Cu2 Te1 (No. 194)
functional: PET-OMAD-S (machine-learned potential)
remark: without LO-TO splitting
highest phonon wavenumber at q = 0 (without LO–TO splitting): 218 cm⁻¹

Ag1 B1 Hg2 Te4 (No. 82)
functional: GGA-PBEsol
cell volume per atom: 28.7 Å³/atom